{"formula": "D022 TaNi3", "sg": "I4/mmm", "xc": "r2SCAN meta-GGA", "imaginary dielectric function ε2 (interband only) at 0.5 eV": 1.4, "imaginary dielectric function ε2 (interband only) at 0.75 eV": 14, "imaginary dielectric function ε2 (interband only) at 1 eV": 21, "imaginary dielectric function ε2 (interband only) at 1.25 eV": 22, "imaginary dielectric function ε2 (interband only) at 1.5 eV": 26, "imaginary dielectric function ε2 (interband only) at 2 eV": 28}
{"formula": "MnNi7", "sg": "Fm-3m", "xc": "r2SCAN meta-GGA", "unscreened plasma frequency [eV]": 6.35, "root-mean-square Fermi velocity [×10⁵ m/s]": 4.20, "ρ0 × λ [×10⁻¹⁶ Ω m²]": 6.42, "degree of spin polarization of the current [%]": 39}
{"formula": "CaAu2Ga3", "sg": "C2/m, no. 12", "xc": "r2SCAN meta-GGA", "CIE L*": 84, "CIELAB red-green coordinate a*": 0.00, "b* value": 1, "chroma (C*ab)": 1}
{"formula": "C13H9BF2N2S", "sg": "Cc, no. 9", "xc": "HSE06 hybrid DFT", "calculated Eg^dir [eV]": 2.31, "calculated Eg^SOC [eV]": 2.31}
{"formula": "Ti2NbAu", "sg": "P4/mmm, no. 123", "xc": "r2SCAN meta-GGA", "average volume per atom [A^3/atom]": 16.7}
{"formula": "CaMgZnGa2", "sg": "I-4m2, no. 119", "xc": "r2SCAN meta-GGA", "density of electronic states at εF [per eV per atom]": 0.43}
{"formula": "Th3Pd4", "sg": "R-3, no. 148", "xc": "r2SCAN meta-GGA", "average volume per atom [A^3/atom]": 22.8}
{"formula": "ScZrFeIr", "sg": "F-43m, no. 216", "xc": "r2SCAN meta-GGA", "mean Bader charge on scandium atoms [e]": 1.53, "mean Bader charge on zirconium atoms [e]": 1.51, "mean Bader charge on iron atoms [e]": -0.74, "mean Bader charge on iridium atoms [e]": -2.30}